Simulation summary

With DFT-LDA, we obtain for Li2VSe2 (P-4m2) (spins ferromagnetic) an E_form of -0.7 eV/atom.

Calculations on Li2Pt (P6_3/mmc) with optB88-vdW yield a mean density of states in a window of roughly ±0.2 eV centred on EF of 0.142 states/eV per atom.

With HSE06+D3(BJ)-ATM, we obtain for AgScNb2O7 (I-4m2) (at 2.5 GPa) a computed smallest valence-to-conduction band gap at the same k-point of 1.857 eV.

Calculations on LaYH6O6 (P-6) (under biaxial strain of +2.4% in the (0001) plane) with r2SCAN meta-GGA yield an a-axis lattice constant of 6.567 Å, a c of 3.617 Å, a mass per unit volume of 4.055 g/cc, an average nearest-neighbor distance of 1.184 Å, a distance from lanthanum to the closest atom in its first coordination shell of 2.545 Å and a longest La–neighbour distance in the first coordination sphere of 2.601 Å.

With DFT (PBE), we obtain for monoclinic AlNbO4 (C2/m) (+1% uniaxial strain along [001], other dimensions held) a computed energy gap of 3.6 eV.

With PET-OMat-S (machine-learned potential), we obtain for NbVMoO8 (Cm) (-1% uniaxial strain along [001]) a strain energy of 0.402 meV atom⁻¹ and a tension-positive uniaxial stress of -0.907 GPa.

Calculations on Na2O (sodium monoxide) (Pn-3m) (same cell size and shape as Ag2O) with DFT (PBE) yield an average nearest-neighbor distance of 2.083 Å and an average distance from the Na site to its 2 nearest neighbors of 2.083 Å.

With DFT (PBEsol), we obtain for BaAlAsO3F2 (P-62c) a conduction-band effective mass of 1.65 mₑ.

With PET-MAD-S 1.6+D3(BJ) (machine-learned potential), we obtain for SbAsF6 (Pm) (remark: doubtful: it relaxed to a cell whose proportions differ from the given one's by over 8%) a mean atomic volume of 16 Å^3/atom.

With DFT (PBE), we obtain for HfTa2C3 (P-3m1) (-0.5% uniaxial strain along [1-100]) a mean atomic volume of 11 Å^3/atom.

Calculations on a sheet of ReSSe with DFT (PBE) yield an E_form of -0.2 eV/atom.

Calculations on ZrSi5C3Ge3 (P3m1) with revPBE yield a mean density of states in a window of roughly ±0.4 eV centred on EF of 0.303 states/eV per atom.